formula, case, functional, remark, result
bcc-Ta ATGB Σ3 (110)/(114) (tilt axis [1-10]), -, r2SCAN + Landauer transport, this method missed its lab check; may depend on the cell's size, AR 1.23 fΩ m²; 1 − T̄ for electrons incident from the (110) grain (T̄ = mean transmission probability) 67.6 %; 1 − T̄ for electrons incident from the (114) grain (T̄ = mean transmission probability) 68.5 %; Landauer G/A 0.5535 ×10¹⁵ S/m²
amorphous Ga2O3, "Ga atom (bonded to 5 O; 2.41 Å from the defect) at interstitial H (charge -1; as a hydroxyl; nearest metals Ga at 2.4 Å, Ga at 2.4 Å, Ga at 2.8 Å, Ga at 3.0 Å and Ga at 3.3 Å)", HSE06 on r2SCAN geometries, "such values missed their lab check; a learned potential made the glass; metals trap two of the electrons, and in HSE06 such forms are almost never as stable as charge +1; includes a lasting rearrangement of the glass", ⁷¹Ga quadrupolar coupling constant C_Q 20.6 MHz
Al(CH3CH(CH2)CH3)3 adsorbed on Al/Ni-terminated NiAl(110) precovered with 1.8 (Cp) per nm², 1.64 nm² cell, optB88-vdW//rev-vdW-DF2, the same calculation in rev-vdW-DF2 missed its lab check on clean surfaces; an adsorbed state may be short-lived, adsorbate binding energy (negative = attractive) -1.37 eV
low-cristobalite SiO2 (101) facet carrying trimethylsilyloxy groups at 2.4/nm² and OH at 2.4/nm², "C atom (in a molecule with no bond to the surface; bonded to H, N and C; one of 2 alike) of intact adsorbed pyridine, θ = 0.61 nm⁻²", HSE06 ΔSCF on r2SCAN+rVV10 geometries, not checked against measurements; one of several forms of this termination, "core-level C 1s binding-energy shift (relative to C bonded to H, N and C in gaseous pyridine) -0.43 eV"
adsorbed WCl4 on W(110), -, detailed balance with unit sticking on r2SCAN+rVV10//rev-vdW-DF2, the same calculation in rev-vdW-DF2 missed its lab check on binding energies, log10 of the rate constant for desorption in s⁻¹ at 200 °C -40.1; log10 of the rate constant for desorption in s⁻¹ at 300 °C -29.9; log10 of the rate constant for desorption in s⁻¹ at 400 °C -22.8
gas-phase reaction Ta(O)Et3 → Ta(O)HEt2 + C2H4, -, transition-state theory on CCSD(T)//ωB97M-V, not checked against measurements; the saddle lies below the separated products, log10 k∞ (s⁻¹) at 200 °C -2.0; log10 k∞ (s⁻¹) at 300 °C 0.4; log10 k∞ (s⁻¹) at 400 °C 2.1
reaction GaCl(AsH3)(g) + e⁻ → Ga(AsH3)⁻(g) + Cl(g), -, PBE0-D3(BJ)//ωB97X-D3(BJ), not checked against measurements, thermochemical threshold E_th(0 K) 4.14 eV
monoclinic HfO2, "fluorine-vacancy pair (F_O–v_O), lowest-energy structure taken separately for each charge", HSE06, the pair may not be bound; the supercell may bias an open shell's anisotropy; not checked against measurements, "min eig(P_ij), elastic dipole tensor, q = +2, E_F − E_VBM = 0 (positive for expansion) -5.7 eV; P_2 (principal elastic dipole components ordered P_1 ≤ P_2 ≤ P_3, positive = expansive), q = +2, E_F = E_VBM 1.6 eV; P_1 in the +2 charge state for E_F = E_v (elastic dipole principal values ordered P_1 ≥ P_2 ≥ P_3, positive for dilatation of the crystal) 3.3 eV"
oxygen vacancy in amorphous In–Ga–Zn–O (In:Ga:Zn = 1:1:2), "average over 4 sites with 2 In + 2 Zn around the O site, E_F at the CBM, relative to ½O2", HSE06, "a learned potential made the glass; not checked against measurements; some of its traps are shallow in r2SCAN, and may ionise in a larger cell", formation energy at charge 0 3.22 eV
"h-BN monolayer, free-standing, with a 21.8° tilt grain boundary of 5- and 7-membered rings with like-atom B-B bonds, and one Hf atom", -, r2SCAN+rVV10, "not checked against measurements; an electronic state is unsure; from below, a trap on the path costs more to leave", "E_b(top→bottom) through the sheet, referenced to the landing site 2.63 eV; energy barrier for penetration through the sheet from below, measured from the landing site 2.36 eV"
reduced-density amorphous InGaZnO4 (ρ = 5.24 g cm⁻³), "In atom (bonded to 6 O; 3.47 Å from the defect) at an O vacancy holding one H (charge +1; as H on metal; the missing O was bonded to 1 In, 1 Ga and 1 Zn; nearest metals Ga at 1.6 Å, Zn at 2.1 Å, In at 2.5 Å, Zn at 3.0 Å and In at 3.6 Å)", r2SCAN, "not checked against measurements; a learned potential made the glass; without the cell's charged background, about 0.2 eV higher per unit of positive charge; with the core hole its sign may differ", "In 1s binding energy shift without final-state effects, relative to the In average in the defect-free film -0.18 eV; initial-state ΔBE(In 1s) vs. the same atom without the defect 0.04 eV"
gas-phase reaction SnCp2 → SnCp + Cp, -, a collision-limit estimate on r2SCAN-D4//PBE0-D3(BJ), not checked against measurements, log10 of the upper limit to the high-pressure-limit rate constant (s⁻¹) at 200 °C -7.9; log10 of the upper limit to the high-pressure-limit rate constant (s⁻¹) at 300 °C -2.9; log10 of the upper limit to the high-pressure-limit rate constant (s⁻¹) at 400 °C 0.6